Computed values

MFM capacitor at V = 0 (film: Pca21 Hf$_{0.5}$Zr$_{0.5}$O$_2$ (111), both electrodes: Ru (0001)), 6 cation planes thick, ordered alloy, hcp Ru strained to fit the film, abrupt single-domain model, polarization counted from cubic fluorite, with Nb in place of the metal of the electrode's first plane at its top interface by RPBE on r2SCAN+rVV10 geometries (remark: not checked against measurements) => change in mean electron barrier of both interfaces on polarization reversal (P$_{up}$ − P$_{down}$) 0.01 eV, excess energy of the P↑ state over the P↓ state 0.15 J/m²
slab of Pca2_1 Hf$_{0.5}$Zr$_{0.5}$O$_2$(001) in contact on both sides with the Si face of short-circuited CoSi$_2$(001) electrodes, 8 cation planes thick, ordered alloy, fluorite-type CoSi2 strained to fit the film, abrupt single-domain model, polarization counted from cubic fluorite, with 1/2 H added for each outermost cation at its top interface by RPBE on r2SCAN+rVV10 geometries (remark: not checked against measurements; the electrode is strained by up to 5.1%) => change in mean electron barrier of both interfaces on polarization reversal (P$_{up}$ − P$_{down}$) -0.21 eV, excess energy of the P↑ state over the P↓ state 0.49 J/m²
metal-ferroelectric-metal stack of (111)-oriented Pca2_1 Hf$_{0.5}$Zr$_{0.5}$O$_2$ and Rh(111) electrodes at zero bias, 6 cation planes thick, ordered alloy, fcc Rh strained to fit the film, abrupt single-domain model, polarization counted from cubic fluorite, with 1/2 O removed for each outermost cation at its top interface by RPBE on r2SCAN+rVV10 geometries (remark: not checked against measurements) => change in mean electron barrier of both interfaces on polarization reversal (P$_{up}$ − P$_{down}$) -0.02 eV, excess energy of the P↑ state over the P↓ state -0.12 J/m²
MFM capacitor at V = 0 (film: Pca21 HfO$_2$ (001), both electrodes: W (110)), 8 cation planes thick, bcc W strained to fit the film, abrupt single-domain model, polarization counted from cubic fluorite, with 1 O added for each outermost cation at its top interface by RPBE on r2SCAN+rVV10 geometries (remark: not checked against measurements) => change in mean electron barrier of both interfaces on polarization reversal (P$_{up}$ − P$_{down}$) -0.40 eV, excess energy of the P↑ state over the P↓ state 0.16 J/m²
a shorted capacitor of polar (Pca21) Hf0.5Zr0.5O2 (001) between Ti-ended TiN(111) electrodes, 8 cation planes thick, ordered alloy, rock-salt TiN strained to fit the film, abrupt single-domain model, polarization counted from cubic fluorite, with Y in place of all the outermost cations and 1/2 O removed for each outermost cation at its top interface by PBEsol on r2SCAN+rVV10 geometries (remark: not checked against measurements) => change in mean electron barrier of both interfaces on polarization reversal (P$_{up}$ − P$_{down}$) -0.39 eV, excess energy of the P↑ state over the P↓ state -0.53 J/m²